Task: estimate the DFT (r2SCAN) result for the 10 non-hydroxyl O atoms (those within 4 Å of the defect) at interstitial H (charge -1; as a hydroxyl; nearest metals Ga at 2.3 Å, In at 2.6 Å, In at 2.7 Å, Ga at 2.7 Å and In at 2.9 Å) in amorphous In-Ga-Zn oxide (In:Ga:Zn = 2:2:1) (remark: not checked against measurements; a learned potential made the glass; the structure isn't a minimum in HSE06; metals trap two of the electrons, and in HSE06 such forms are almost never as stable as charge +1; without the cell's charged background, about 0.2 eV higher per unit of positive charge).
Answer: mean initial-state O 1s binding-energy shift (relative to the same atoms without the defect) 0.02 eV

Task: estimate the CCSD(T)//PBE0-D3(BJ) result for the gas-phase reaction B(SiMe3)3 → B(SiMe3)2 + SiMe3 (remark: not checked against measurements).
Answer: bond dissociation enthalpy at 298 K 347.6 kJ/mol

Task: estimate the B2GP-PLYP-D3(BJ)//ωB97X-D3(BJ) result for electron-impact cracking of RuOI gas to RuO⁺ + I + 2e⁻ (remark: not checked against measurements; includes a large, rough spin-orbit shift; a ground state's spin is unsure).
Answer: thermochemical threshold energy at 0 K 11.02 eV

Task: estimate the r2SCAN+rVV10 result for the reaction Ru(dmbd)(CO)3 → Ru(dmbd)(CO)2* + CO* (Ru(dmbd)(CO)3 = tricarbonyl(2,3-dimethylbutadiene)ruthenium) on bare TiN(100) slab (1.16 nm² cell) (remark: not checked against measurements).
Answer: reaction energy (from the separated reactants to the adsorbed products, with the surface annealed) -1.51 eV

Q: What does HSE06 on r2SCAN+rVV10 geometries give for antipolar orthorhombic (Pbca) ZrO<sub>2</sub> doped with 6.25 cat.% Sc, charge-compensated by oxygen vacancies on 1.56% of the O sites (clamped to the polar phase's (001) plane at 0% biaxial strain, in its own lowest orientation, one quasi-random Zr30Sc2O63 cell) (remark: not checked against measurements)?
A: The energy relative to the polar Pca21 film is -2.8 meV per formula unit.

Q: What does hybrid DFT (HSE06) give for sulfur incorporated on the carbon sublattice (S<sub>C</sub>) in β-SiC (in its lowest form at each charge) (remark: not checked against measurements)?
A: The isotropic principal value of the elastic dipole (positive if it expands the crystal) (charge +2, Fermi level at the valence band top) is 13.7 eV.

Task: estimate the DFT (r2SCAN) result for the bcc W(001)/N/bcc W(001) junction with 8.3 N atoms per nm² (listed from the bottom up, close-packed rows parallel) (remark: an idealized interface).
Answer: mean Bader charge of the interlayer's N atoms -1.51 e and shortest N-W distance 1.91 Å

Q: What does HISS + transition-state theory with a kT/h prefactor give for a regular Si-O bond near the interface of SiO2 on Si(001) (0.7 Å into the amorphous SiO2 from interface 1, total charge 0, reaction: among the atoms of Si-O + H2O, a step that breaks O-H and forms Si-O and O-H) (remark: one path at one site in one model; a more direct path may be much lower; not checked against measurements)?
A: The log10 of the zero-point-corrected reverse rate per second (at 125 °C) is 9.7 and the log10 of the zero-point-corrected reverse rate per second (at 400 °C) is 11.2.

Q: What does RPBE on rescaled rev-vdW-DF2 geometries give for Al filling a single Ni vacancy 0.7 Å beneath the δ-Ni<sub>2</sub>Si(100) surface with Ni termination (axes b < a < c, Al relaxes off the site) (remark: the same calculation in rev-vdW-DF2 missed its lab check on pure metals; reference state: a host atom moved far off its site)?
A: The segregation energy (from the like site 3.8 Å deep, negative if this site is favored) is -0.54 eV.

Q: What does DFT (r2SCAN) give for ZnO (wurtzite), Mg content 66.7% of cation sites (stress-free, one quasi-random Mg32Zn16O48 cell) (remark: not checked against measurements)?
A: The lattice constant a is 3.263 Å and the lattice constant c is 5.122 Å.

Task: estimate the ωB97M-V//ωB97X-D3(BJ) result for gaseous AlH2(NMe3)⁺ (cation of: dihydrido(trimethylamine)aluminium).
Answer: ground-state spin multiplicity 1

Q: What does CCSD(T)//ωB97X-D3(BJ) give for gaseous LaMe (name: methyllanthanum) (remark: not checked against measurements; not a one-electron transition, so may not be a spectrum's first strong band)?
A: The vertical ionization energy is 5.61 eV.

Q: What does LAK ΔSCF on r2SCAN geometries give for an In atom (with a share of the trapped electrons; neighbours O at 2.10, 2.15, 2.25 and 2.30 Å; nearest metal In at 2.84 Å; 1.83 Å from the defect) at an O vacancy (charge 0; the missing O was bonded to 4 In; nearest metals In at 1.7 Å, In at 1.8 Å, In at 2.5 Å, Zn at 2.9 Å and In at 2.9 Å) in amorphous In-Zn oxide (In:Zn = 1:2) (remark: not checked against measurements; a learned potential made the glass; includes a lasting rearrangement of the glass)?
A: The core-level In 3d binding-energy shift (relative to its element's mean in the defect-free film) is 0.20 eV.

Q: What does DFT (r2SCAN) give for the Σ3 [1-10] (110)/(114) ATGB in rocksalt MgO (remark: not checked against measurements)?
A: The work of separation is 2.14 J/m².

Q: What does ωB97M-V//ωB97X-D3(BJ) give for gaseous CH2NHMe (name: methylaminomethyl radical)?
A: The adiabatic ionization energy is 5.81 eV.

Q: What does LC-ωPBE-D3(BJ)/SMD//B3LYP-D4 give for the aqueous cleavage of the Si-O bond of Si(OSiH3)F2-OSiH3 (a cluster model of SiO2) by acid hydrolysis with H3O⁺ (3 further explicit waters, etchant at 1 mol/L, associative path) (remark: this method missed its lab check; the change with temperature is unreliable; probably too high, as the hydronium must stay beside the bond)?
A: The log10 of the Eyring rate per bond in s⁻¹ (80 °C, 1 mol/L of etchant) is -1.0 and the log10 of the Eyring rate per bond in s⁻¹ (160 °C, 1 mol/L of etchant) is -0.5.

Q: What does LC-ωPBE-D3(BJ)/SMD//B3LYP-D4 give for the reaction of NH<sub>2</sub>OH, via its O atom, with the SiO<sub>2</sub> cluster model Si(OH)<sub>3</sub>-OSiH<sub>3</sub> that breaks the Si–O bond in aqueous solution (3 further explicit waters, etchant at 1 mol/L, associative path) (remark: this method missed its lab check)?
A: The Gibbs energy barrier at 25 °C (largest rise from the reactants or any minimum reached first) is 88.5 kJ/mol and the log10 of the Eyring rate per bond in s⁻¹ (25 °C, 1 mol/L of etchant) is -2.7.

Task: estimate the r2SCAN+rVV10//rev-vdW-DF2 result for the reaction CN* → C* + N* on Si-terminated Mo3Si(110) (remark: the same calculation in rev-vdW-DF2 missed its lab check; the barrier may be too low, as DFT didn't follow the whole path).
Answer: activation barrier from the adsorbed reactant 1.23 eV

Q: What does r2SCAN+rVV10 give for Al grown pseudomorphically on Ru(0001) (2 monolayers)?
A: The work function is 3.89 eV, the shortest distance from the first layer to substrate Ru is 2.59 Å, the Bader charge per atom of the first layer is 1.19 e and the magnitude of the top layer's Hirshfeld spin moment per atom is 0.00 μB.

Q: What does ωB97M-V//ωB97X-D3(BJ) give for the gas-phase dissociation ZnMeEt⁺ → ZnMe + C2H5⁺ (remark: not checked against measurements)?
A: The dissociation energy at 0 K is 2.41 eV.

Q: What does r2SCAN + spin-orbit coupling + Boltzmann transport with a constant mean free path give for lutetium copper silicide (LuCu<sub>2</sub>Si<sub>2</sub>) (I4/mmm, tetragonal) (r2SCAN structure) (remark: the same calculation in r2SCAN missed its lab check)?
A: The ordinary weak-field Hall coefficient at 295 K (negative if electron-like) (field along a) is 2.75 ×10⁻¹⁰ m³/C, the ordinary weak-field Hall coefficient at 295 K (negative if electron-like) (field along c) is 1.24 ×10⁻¹⁰ m³/C and the ordinary weak-field Hall coefficient at 295 K (negative if electron-like) (averaged over directions) is 2.25 ×10⁻¹⁰ m³/C.

Task: estimate the hybrid DFT (HSE06) result for H-adatom-decorated Nb_W in isolated 1L 2H-WSe<sub>2</sub> (remark: the same atoms are lower as another defect; not checked against measurements).
Answer: formation energy when neutral (from bcc Nb, H2 gas and bcc W) -0.42 eV

Task: estimate the HSE06 (relaxed in HSE06) result for Cl on O's site in amorphous Ga2O3 (at an O site originally bonded to Ga at 1.81 Å, Ga at 1.89 Å, Ga at 1.90 Å) (remark: a learned potential made the glass; not checked against measurements; one site in one model).
Answer: reaction energy of filling the O vacancy (negative if favourable) (from ½Cl2, charge 0 when empty and +1 when filled, Fermi level at the conduction band minimum) -0.11 eV and reaction energy of filling the O vacancy (negative if favourable) (from ½Cl2, charge +2 when empty and +1 when filled, Fermi level at the conduction band minimum) -3.20 eV

Task: estimate the DFT (PBEsol) result for diffusion of the O vacancy in bulk monoclinic ZrO2 (charge +2) (remark: not checked against measurements; no finite-size charge correction).
Answer: migration barrier 0.68 eV